In3 Mg4 Sn2 (space group P$\bar{1}$) by r²SCAN → C44 14.4 GPa, C55 14.2 GPa, C66 16.3 GPa, C14 2.1 GPa, C15 1.1 GPa, C16 0.8 GPa
Cs2 F6 Mn1 Na1 (space group I4/mmm) by r²SCAN+U → Curie temp. 0.76 K, magnetic transition temperature (MFA) 1.1 K, paramagnetic Curie temperature θ$_p$ 1.1 K, energy span of the magnon dispersion 0.41 meV, quadratic spin-wave dispersion coefficient 0.71 meV Å², A$_{exch}$ 0.01 pJ/m
Ba1 Ca1 Sn2 (space group Cmcm) by r²SCAN → formation energy per atom -0.76 eV atom⁻¹
C2 Hf4 In1 Si1 (space group P$\bar{6}$m2) by r²SCAN → spectral width of the hyperbolic regime 0.00 eV, average interband ε₂ between 800 and 2500 nm 29
Ag1 Ge3 La2 Ni4 (space group P$\bar{4}$m2) by r²SCAN → formation energy per atom -0.55 eV atom⁻¹
Ga1 Nb1 Ni6 (space group P4/mmm) by r²SCAN → volume per atom 11.5 Å^3/atom
La1 Pd1 Zn6 (space group P4/mmm) by r²SCAN → volume per atom 18.4 Å^3/atom
Cu4 Sn4 Ti3 (space group Immm) by r²SCAN → Drude plasma frequency 2.30 eV, rms Fermi velocity ⟨v_F²⟩^(1/2) 3.17 ×10⁵ m/s, ρλ 34.1 ×10⁻¹⁶ Ω m², plasma frequency along the direction where it is lowest 1.96 eV, largest principal plasma frequency 2.70 eV, product of bulk resistivity and mean free path (ρ$_{0λ}$) along the optimal axis 26.2 ×10⁻¹⁶ Ω m²
C$_{16}$H$_{12}$ (space group P2$_1$/c) by r²SCAN+rVV10 → conduction-band density-of-states effective mass 7.3 m0, electron effective density of states (Nc) at room temperature 4.9e+20 per cm³, energy distance from the lowest conduction band to the next 0.00 eV, effective mass of holes 4.7 m0, DOS effective mass m*$_{DOS}$ (holes) 7.5 m0, 300 K effective density of valence-band states N$_V$ 5.2e+20 per cm³
Ge1 S3 Y4 (space group R$\bar{3}$m) by r²SCAN → C11 150 GPa, C12 47.3 GPa, C13 57.5 GPa, C33 137 GPa, C44 70.2 GPa, C14 -21.3 GPa
Al8 Au4 Si1 Sr1 (space group I4/mmm) by r²SCAN → unscreened Drude plasma energy 4.36 eV, lowest bare plasma energy over all polarisations 2.77 eV, lowest plasmon energy ħω_pl 14.94 eV, LSPR quality factor −ε′/ε″ (λ = 633 nm) 0.02, opaque-surface solar absorptance α$_{sol}$ 39 %, luminous transmittance of a 10 nm thick film 44 %
Cd2 Po2 Rb2 S1 (space group C2/m) by r²SCAN+rVV10 shifted to the HSE06 gap → n at 589 nm along the indicatrix axis 26° from the crystallographic c axis 2.77, 589 nm refractive index along an indicatrix axis inclined at 58° to a 2.90, index of refraction along b at a wavelength of 589 nm 3.17